DFT results

Crystal; Case; Functional; Remark; BE(Ru 3d5/2) relative to the Fermi edge with single-line experimental calibration [eV]; Binding energy offset of the ruthenium 3d5/2 photoemission peak from the substrate's own peak [eV]; Ru 3d5/2 XPS shift due to initial-state effects, measured from the substrate's own peak [eV]; Final-state relaxation term in BE(Ru 3d5/2) − BE(substrate Ru 3d5/2) [eV]
Ru(0001) (clean surface); "surface Ru atom (bonded to H and 9 Ru, and to C of the adsorbate; level with the adsorbate-free surface's top heavy atom) beside intact adsorbed Mo(NtBu)2(NMe2)2, surface coverage 0.63 nm⁻²"; r²SCAN ΔSCF on r²SCAN+rVV10 geometries; "its lab check passed, but had no case like this; partly dissociated, with a bond stretched by over 18%"; 279.66; -0.34; -0.30; -0.04